At the r2SCAN meta-GGA level, GaMoSbO6 (P42nm, No. 102) shows a size of the Mo NMR quadrupolar coupling CQ of 8.32 MHz, a highest ν_NQR(Mo) of 2.34 MHz, a principal EFG component Vzz at the Sb site of 4.85 ×10²¹ V/m², an EFG asymmetry parameter η at the Sb site of 0.34, a size of the Sb NMR quadrupolar coupling CQ of 63.6 MHz and a highest ν_NQR(Sb) of 18.7 MHz.
At the r²SCAN+U level, Bi2NiO6 (P42/mnm, No. 136) shows a size of the Ni NMR quadrupolar coupling CQ of 3.74 MHz and a highest ν_NQR(Ni) of 1.99 MHz.
According to r2SCAN meta-GGA, RbMnRu2O8 (P-1, No. 2) has a size of the Mn NMR quadrupolar coupling CQ of 24.5 MHz, a highest ν_NQR(Mn) of 7.00 MHz, a principal EFG component Vzz at the Ru site of 6.77 ×10²¹ V/m², an EFG asymmetry parameter η at the Ru site of 0.58, a size of the Ru NMR quadrupolar coupling CQ of 75.3 MHz and a highest ν_NQR(Ru) of 21.3 MHz.
According to r2SCAN meta-GGA, SrAl2Ge2 (P-3m1, No. 164) has a size of the Al NMR quadrupolar coupling CQ of 0.571 MHz, a highest ν_NQR(Al) of 0.171 MHz, a principal EFG component Vzz at the Ge site of -0.44 ×10²¹ V/m², an EFG asymmetry parameter η at the Ge site of 0.00, a size of the Ge NMR quadrupolar coupling CQ of 2.10 MHz and a highest ν_NQR(Ge) of 0.350 MHz.
At the r2SCAN meta-GGA level, Ba2SrTi2O7 (I4/mmm, No. 139) shows a size of the Sr NMR quadrupolar coupling CQ of 4.29 MHz, a highest ν_NQR(Sr) of 0.714 MHz, a principal EFG component Vzz at the Ti site of -2.48 ×10²¹ V/m², an EFG asymmetry parameter η at the Ti site of 0.00, a size of the Ti NMR quadrupolar coupling CQ of 14.8 MHz and a highest ν_NQR(Ti) of 3.18 MHz.
According to r²SCAN+U, Cu2InF6 (Pnnm) has a size of the In NMR quadrupolar coupling CQ of 122 MHz and a highest ν_NQR(In) of 20.1 MHz.
According to r²SCAN+rVV10, ZnBeTe2 (Pmc21, No. 26) has a size of the Be NMR quadrupolar coupling CQ of 0.052 MHz and a highest ν_NQR(Be) of 0.028 MHz.
At the r2SCAN meta-GGA level, BaCu2SnS4 (P3121) shows a size of the Cu NMR quadrupolar coupling CQ of 8.34 MHz, a highest ν_NQR(Cu) of 4.35 MHz, a principal EFG component Vzz at the Sn site of 5.67 ×10²¹ V/m² and an EFG asymmetry parameter η at the Sn site of 0.19.
At the r2SCAN meta-GGA level, HfTiCu4 (Cmmm, No. 65) shows a size of the Ti NMR quadrupolar coupling CQ of 20.7 MHz and a highest ν_NQR(Ti) of 4.43 MHz.
At the r2SCAN meta-GGA level, BaPdIn4 (Pmma, No. 51) shows a size of the Pd NMR quadrupolar coupling CQ of 25.0 MHz and a highest ν_NQR(Pd) of 7.17 MHz.
At the r²SCAN+rVV10 level, KLiZrSe3 (P21/m, No. 11) shows a size of the Li NMR quadrupolar coupling CQ of 0.027 MHz, a highest ν_NQR(Li) of 0.014 MHz, a principal EFG component Vzz at the Zr site of -3.22 ×10²¹ V/m², an EFG asymmetry parameter η at the Zr site of 0.26, a size of the Zr NMR quadrupolar coupling CQ of 13.7 MHz and a highest ν_NQR(Zr) of 4.06 MHz.
At the r2SCAN meta-GGA level, Na2Be2Si3O9 (Pnma, No. 62) shows a size of the Be NMR quadrupolar coupling CQ of 0.425 MHz and a highest ν_NQR(Be) of 0.233 MHz.
According to r²SCAN+rVV10, NaCaRhCl6 (P-31c, No. 163) has a size of the Ca NMR quadrupolar coupling CQ of 1.43 MHz, a highest ν_NQR(Ca) of 0.307 MHz, a principal EFG component Vzz at the Rh site of -0.131 ×10²¹ V/m², an EFG asymmetry parameter η at the Rh site of 0.00, a principal EFG component Vzz at the Cl site of 18.4 ×10²¹ V/m² and an EFG asymmetry parameter η at the Cl site of 0.35.
According to r2SCAN meta-GGA, NaLi2CuH4 (I-42m) has a size of the Li NMR quadrupolar coupling CQ of 0.099 MHz, a highest ν_NQR(Li) of 0.050 MHz, a principal EFG component Vzz at the Cu site of 0.44 ×10²¹ V/m², an EFG asymmetry parameter η at the Cu site of 0.00, a size of the Cu NMR quadrupolar coupling CQ of 2.32 MHz and a highest ν_NQR(Cu) of 1.16 MHz.
According to r2SCAN meta-GGA, La2Mg2Ag9In (C222, No. 21) has a size of the In NMR quadrupolar coupling CQ of 50.2 MHz and a highest ν_NQR(In) of 8.16 MHz.
At the r2SCAN meta-GGA level, Dy3CuGeSe7 (P63, No. 173) shows a size of the Ge NMR quadrupolar coupling CQ of 5.55 MHz and a highest ν_NQR(Ge) of 0.924 MHz.
According to r2SCAN meta-GGA, GdNiIn2 (Cmcm, No. 63) has a size of the Ni NMR quadrupolar coupling CQ of 11.8 MHz, a highest ν_NQR(Ni) of 6.19 MHz, a principal EFG component Vzz at the In site of 8.87 ×10²¹ V/m², an EFG asymmetry parameter η at the In site of 0.11, a size of the In NMR quadrupolar coupling CQ of 166 MHz and a highest ν_NQR(In) of 27.6 MHz.
According to r2SCAN meta-GGA, HfTiN (P3m1, No. 156) has a size of the Ti NMR quadrupolar coupling CQ of 8.99 MHz, a highest ν_NQR(Ti) of 1.93 MHz, a principal EFG component Vzz at the N site of -0.16 ×10²¹ V/m², an EFG asymmetry parameter η at the N site of 0.00, a size of the N NMR quadrupolar coupling CQ of 0.081 MHz and a highest ν_NQR(N) of 0.061 MHz.
At the r2SCAN meta-GGA level, KCu(CO3)2 (R-3, No. 148) shows a size of the O NMR quadrupolar coupling CQ of 7.24 MHz and a highest ν_NQR(O) of 1.96 MHz.
At the r2SCAN meta-GGA level, Mg4PdBi (C2/c, No. 15) shows a size of the Bi NMR quadrupolar coupling CQ of 255 MHz and a highest ν_NQR(Bi) of 41.0 MHz.
At the r2SCAN meta-GGA level, BaMg2PtIn (I4mm, No. 107) shows a size of the Mg NMR quadrupolar coupling CQ of 4.04 MHz, a highest ν_NQR(Mg) of 1.09 MHz, a principal EFG component Vzz at the In site of -7.87 ×10²¹ V/m², an EFG asymmetry parameter η at the In site of 0.00, a size of the In NMR quadrupolar coupling CQ of 147 MHz and a highest ν_NQR(In) of 24.5 MHz.
At the r²SCAN+rVV10 level, C16H12N2S2 (P21/m) shows a size of the S NMR quadrupolar coupling CQ of 36.9 MHz and a highest ν_NQR(S) of 20.6 MHz.
At the r²SCAN+rVV10 level, KLaPo2 (R-3m) shows a size of the La NMR quadrupolar coupling CQ of 5.42 MHz, a highest ν_NQR(La) of 1.16 MHz, a principal EFG component Vzz at the Po site of 1.05 ×10²¹ V/m² and an EFG asymmetry parameter η at the Po site of 0.00.
According to r2SCAN meta-GGA, HfNbNi14 (P4/mmm, No. 123) has a size of the Nb NMR quadrupolar coupling CQ of 3.38 MHz and a highest ν_NQR(Nb) of 0.542 MHz.
According to r²SCAN+U, CsInUBr6 (P-31c, No. 163) has a size of the In NMR quadrupolar coupling CQ of 27.4 MHz, a highest ν_NQR(In) of 4.57 MHz, a principal EFG component Vzz at the Br site of 8.52 ×10²¹ V/m², an EFG asymmetry parameter η at the Br site of 0.74, a size of the Br NMR quadrupolar coupling CQ of 63.6 MHz and a highest ν_NQR(Br) of 34.6 MHz.
According to r2SCAN meta-GGA, Ti3TaNb (C2/m, No. 12) has a size of the Nb NMR quadrupolar coupling CQ of 37.7 MHz and a highest ν_NQR(Nb) of 6.17 MHz.
According to r²SCAN+rVV10, C19H18FNO (P21, No. 4) has a size of the N NMR quadrupolar coupling CQ of 3.84 MHz, a highest ν_NQR(N) of 3.06 MHz, a principal EFG component Vzz at the F site of 27.2 ×10²¹ V/m² and an EFG asymmetry parameter η at the F site of 0.05.
According to r2SCAN meta-GGA, SrCu2InS4 (I-42m, No. 121) has a size of the Cu NMR quadrupolar coupling CQ of 15.6 MHz, a highest ν_NQR(Cu) of 7.78 MHz, a principal EFG component Vzz at the In site of -3.19 ×10²¹ V/m², an EFG asymmetry parameter η at the In site of 0.00, a size of the In NMR quadrupolar coupling CQ of 59.5 MHz and a highest ν_NQR(In) of 9.92 MHz.
According to r2SCAN meta-GGA, BaSrPbO4 (Cmcm, No. 63) has a size of the Sr NMR quadrupolar coupling CQ of 46.4 MHz, a highest ν_NQR(Sr) of 7.74 MHz, a principal EFG component Vzz at the Pb site of -14.1 ×10²¹ V/m² and an EFG asymmetry parameter η at the Pb site of 0.02.
At the r²SCAN+U+rVV10 level, MgNiBr4 (R-3m, No. 166) shows a size of the Ni NMR quadrupolar coupling CQ of 0.510 MHz and a highest ν_NQR(Ni) of 0.255 MHz.
At the r2SCAN meta-GGA level, InGaSn3 (P21/m, No. 11) shows a size of the Ga NMR quadrupolar coupling CQ of 9.02 MHz and a highest ν_NQR(Ga) of 4.93 MHz.
At the r2SCAN meta-GGA level, FeAgZn2 (R-3m, No. 166) shows a size of the Zn NMR quadrupolar coupling CQ of 8.77 MHz and a highest ν_NQR(Zn) of 2.63 MHz.